Computed values

With B2GP-PLYP-D3(BJ)//ωB97X-D3(BJ), we obtain for the gas-phase ion-pair formation e⁻ + CuF(dmap) → CuF⁻ + dmap⁺ (rearranged) + e⁻ (dmap: 1-dimethylamino-2-propoxo) (remark: not checked against measurements) a thermochemical threshold energy at 0 K of 6.47 eV. With HSE06 on r2SCAN geometries, we obtain for an O atom (bonded to 3 Ga; 3.68 Å from the defect) at interstitial H (charge +1; as a hydroxyl; nearest metals Ga at 2.4 Å, Ga at 2.5 Å, Ga at 3.0 Å, Ga at 3.3 Å and Ga at 3.4 Å) in amorphous Ga2O3 (a-Ga2O3) (remark: such values missed their lab check; a learned potential made the glass) a quadrupole coupling C_Q of ¹⁷O of 5.78 MHz. Calculations on substitutional As adjacent to substitutional Te in Si (charge +1, atom: Te with 3 Si at 2.59 Å, part of the defect) with r2SCAN ΔSCF (remark: such values missed their lab check, which had only other elements; one k-point can split like atoms by about 0.3 eV) yield a core-level Te 3d binding-energy shift (relative to Te on Si's site at charge +2) of -1.00 eV, an initial-state part of the Te 3d shift (relative to Te on Si's site at charge +2) of -1.10 eV and a final-state (screening) part of the Te 3d shift (relative to Te on Si's site at charge +2) of 0.10 eV. Calculations on a Si atom (bonded to 1 O at 1.67 Å and 3 Si at 2.32 to 2.38 Å; 5.4 Å from the defect's centre; 0.8 Å into the Si from the interface) at interstitial H (charge +1; 1.2 Å into the amorphous SiO2 from the interface) in a stack of SiO2 on (111)-oriented Si with PBEsol ΔSCF on HSE06 geometries (remark: atoms' shifts narrowly missed their lab check; one small model of the interface; a lower structure may be missing; the frozen core made Si's shifts 12% too large in test molecules) yield a core-level Si 2p binding-energy shift (relative to the mean line inside the Si without the defect) of 1.15 eV, an initial-state part of the Si 2p shift (relative to the mean line inside the Si without the defect) of 0.85 eV and a final-state (screening) part of the Si 2p shift (relative to the mean line inside the Si without the defect) of 0.30 eV. With LAK ΔSCF on r2SCAN geometries, we obtain for a Ga atom (neighbours O at 1.83, 1.93, 2.10 and 2.13 Å; H at 1.63 Å; nearest metal Zn at 2.79 Å; 1.63 Å from the defect) at an O vacancy holding two H (charge 0; as two H on metals; the missing O was bonded to 2 In, 1 Ga and 1 Zn; nearest metals Ga at 1.7 Å, Zn at 2.1 Å, In at 2.5 Å, In at 2.8 Å and Ga at 2.9 Å) in a-InGaZnO4 at a low density of 5.53 g/cm³ (remark: not checked against measurements; a learned potential made the glass) a core-level Ga 2p binding-energy shift (relative to its element's mean in the defect-free film) of -0.16 eV. With a collision-limit estimate on ωB97M-V//PBE0-D3(BJ), we obtain for the gas-phase reaction Se(SiMe3)2 → Se(SiMe3) + SiMe3 (remark: not checked against measurements) a log10 of an upper bound on the high-pressure rate constant in s⁻¹ (200 °C) of -18.7, a log10 of an upper bound on the high-pressure rate constant in s⁻¹ (300 °C) of -12.0 and a log10 of an upper bound on the high-pressure rate constant in s⁻¹ (400 °C) of -7.3. With PBEsol on rescaled r2SCAN geometries, we obtain for a free-standing 0.42 nm diameter [111] nanowire of CoSi (P213) (10 atoms per repeat, as Co5Si5) (remark: partly reconstructed from the ideal cut; a lower magnetic state may have been missed) a largest atomic magnetic moment of 1.44 μB, a lowest atomic magnetic moment (negative if opposed to the largest) of -0.37 μB and a net sum of the atomic magnetic moments (per 10-atom cell) of 1.97 μB. Calculations on one HCl molecule in amorphous SiO2 of low density (at one cell's bottleneck, in a ring of 9 Si and 9 O atoms, centred 2.72 Å from the nearest atom of the undisturbed glass, closest contact H to O 2.71 Å, at the transition state) with r2SCAN+rVV10 (remark: the glass is a bond-switching model; the top is approximate, as no saddle converged) yield a Bader charge of the molecule of 0.02 e, a bond length in the molecule of 1.280 Å, a largest displacement of an atom of the glass of 0.24 Å and a strain energy of the glass of 0.07 eV. Calculations on L12 ZrIr3 (Pm-3m) ((110) top surface, current in that plane and perpendicular to [001], single crystal with fully diffuse surfaces) with r2SCAN + a Boltzmann size-effect model (remark: not checked against measurements; its bulk resistivity comes from a calculation that missed its lab check) yield a square-wire resistivity at 295 K (5 nm wide) of 26.3 μΩ cm, a square-wire resistivity at 295 K (10 nm wide) of 17.8 μΩ cm and a square-wire resistivity at 295 K (20 nm wide) of 13.4 μΩ cm. With r2SCAN+rVV10, we obtain for a short-circuited Ti(0001)/ZrO2(001)/Ti(0001) capacitor with a polar Pca2_1 film (8 cation planes thick, hcp Ti strained to fit the film, abrupt single-domain model, polarization counted from cubic fluorite, planes counted from the interface that the polarization points away from) (remark: not checked against measurements; the film became distorted at an interface) a density of states at the Fermi level in cation plane 1 of 0.098 per eV per cation, a density of states at the Fermi level in cation plane 2 of 0.0093 per eV per cation, a density of states at the Fermi level in cation plane 3 of 0.0016 per eV per cation, a density of states at the Fermi level in cation plane 4 of 0.00037 per eV per cation, a density of states at the Fermi level in cation plane 5 of 0.0012 per eV per cation and a density of states at the Fermi level in cation plane 6 of 0.013 per eV per cation. Calculations on Au in an interstitial position in alpha-Al2O3 (R-3c, #167) (net spin 0 μB at charge +1 and 1 μB at charge 0, in a metastable form at charge 0) with HISS (remark: one charge is never the lowest (negative U); it has rearranged away from the named sites; this method missed its lab check) yield a transition level above valence band (+1/0) of 8.13 eV and a transition level below conduction band (+1/0) of 1.32 eV. With HSE06 hybrid DFT, we obtain for a K substitutional on Ga in GaN (net spin 2 μB at charge 0 and 1 μB at charge -1) (remark: the spin is unsure) a mass-weighted displacement ΔQ between the charge states (0/-1) of 2.12 amu^½ Å and a largest displacement of an atom between the charge states (0/-1) of 0.17 Å. Calculations on slip on (110) with slip vector [001] in AlNi (Pm-3m, #221) (under 3% compressive strain along the plane's normal, counting the work against that constant stress) with LDA on r2SCAN geometries (remark: not checked against measurements) yield a unstable stacking fault energy (relaxed only along the normal) of 1714 mJ/m². Calculations on an isolated neutral Xe–Ir atom pair (lowest electronic state found, relative to the separate atoms) with scalar-relativistic ωB97M-V (remark: not checked against measurements) yield an interaction energy (0.4 Å apart) of 8804.0 eV, an interaction energy (0.45 Å apart) of 6128.5 eV, an interaction energy (0.5 Å apart) of 4421.7 eV, an interaction energy (0.6 Å apart) of 2467.7 eV, an interaction energy (0.7 Å apart) of 1427.0 eV and an interaction energy (0.8 Å apart) of 852.1 eV. With r2SCAN+rVV10, we obtain for one Ta atom on a free-standing trigonal-prismatic (1H) MoSe2 monolayer lacking one Se atom in the upper face and the Se atom directly beneath it (remark: this method missed its lab check) a binding energy (at its deepest site, against the free atom, positive if bound) of 6.61 eV, an energy relative to the free atom (at the transition state for passing through) of -4.62 eV, an energy relative to bulk Ta (at its deepest site) of 1.70 eV, an energy relative to bulk Ta (at the transition state for passing through) of 3.69 eV, an energy relative to an adatom on the pristine sheet (at its deepest site) of -4.09 eV and an energy relative to an adatom on the pristine sheet (at the transition state for passing through) of -2.11 eV. Calculations on a C atom (bonded to 3 H and C; one of 2 alike) of intact adsorbed acetylacetone (enol) on pristine aluminum (111) substrate (coverage 0.91 per nm²) with RPBE ΔSCF on r2SCAN+rVV10 geometries (remark: its lab check passed, but had no case like this; the hole is probably overscreened in this small cell) yield a core-level C 1s binding energy (from the Fermi level, calibrated to one measured line) of 285.26 eV. Calculations on benzene adsorbed on bare Ru(0001) (coverage 0.99 per nm², intact) with r2SCAN+rVV10 yield a deformation energy of the surface of 0.17 eV, a deformation energy of the adsorbate of 1.01 eV, an interaction energy of the deformed adsorbate and surface of -3.95 eV and a nonlocal dispersion term of the adsorption energy of -0.75 eV. With rev-vdW-DF2, we obtain for 1,3-CHD/Ir(211) (1.09 nm² cell, chd: 1,3-cyclohexadiene) (remark: not checked against measurements; a forced packing, past saturation) a mean adsorption energy per adsorbate (negative if bound) (3.7 per nm²) of -1.84 eV. With r2SCAN+rVV10//rev-vdW-DF2, we obtain for the AlH(CH3)Br* → AlHBr* + CH3* reaction on aluminum-terminated γ-TiAl(110) (remark: this method puts whole depositions too far uphill; the slab's lower magnetic state isn't used) a reaction energy (each species adsorbed separately) of 0.44 eV. With PBEsol ΔSCF on r2SCAN+rVV10 geometries, we obtain for a surface Hf atom (bonded to 6 O, and to F of the adsorbate; 1.6 Å below the adsorbate-free surface's top heavy atom; one of 2 alike) beside intact adsorbed BF3 on monoclinic HfO2(-111) hydroxylated to 2.3 bridged and 2.3 terminal OH groups/nm² (coverage 0.76 per nm²) (remark: its lab check passed, but had no case like this; its calibration, in a metal, may not carry over; less sure for a transition metal in a compound) a core-level Hf 4f7/2 binding energy (from the vacuum level of the adsorbate-free surface, calibrated to one measured line) of 21.36 eV. Calculations on HI/Mo5Si3(110) (Si-terminated) with r2SCAN+rVV10//rev-vdW-DF2 (remark: the same calculation in rev-vdW-DF2 missed its lab check on binding energies; some starts fell apart, so it may be short-lived) yield a harmonic free energy of adsorption at 10 Pa (200 °C) of 0.55 eV, a harmonic free energy of adsorption at 10 Pa (300 °C) of 0.77 eV and a harmonic free energy of adsorption at 10 Pa (400 °C) of 1.00 eV. With r2SCAN meta-GGA, we obtain for Nb (Im-3m, #229) (in shear on (123) along [11-1], other stresses relaxed) (remark: the structure may change to another form before the highest stress) a distance between the Nb-Nb neighbours that the load stretches most (at 1.92% shear strain) of 2.893 Å, a distance between the Nb-Nb neighbours that the load stretches most (at 2.4% shear strain) of 2.901 Å, a distance between the Nb-Nb neighbours that the load stretches most (at 3.5% shear strain) of 2.919 Å, a distance between the Nb-Nb neighbours that the load stretches most (at 7% shear strain) of 2.980 Å, a distance between the Nb-Nb neighbours that the load stretches most (at 10.5% shear strain) of 3.047 Å and a distance between the Nb-Nb neighbours that the load stretches most (at 14% shear strain) of 3.106 Å. Calculations on a Zn atom (bonded to 5 O; to 4 O without the defect; 3.49 Å from the defect) at an O vacancy (charge 0; the missing O was bonded to 1 In and 2 Ga; nearest metals Ga at 1.6 Å, Ga at 1.6 Å, In at 2.7 Å, Ga at 3.2 Å and Zn at 3.3 Å) in a-InGaZnO (In:Ga:Zn = 2:1:2) with LAK on r2SCAN geometries (remark: such values missed their lab check; a learned potential made the glass) yield a quadrupole coupling C_Q of ⁶⁷Zn of -8.6 MHz. With HSE06//r2SCAN+rVV10, we obtain for hydroxylated anatase TiO2(001) bearing 4.7 terminal OH groups per nm² (1.28 nm² cell) a highest occupied level of the slab (relative to vacuum) of -8.77 eV and a lowest unoccupied level of the slab (relative to vacuum) of -4.80 eV.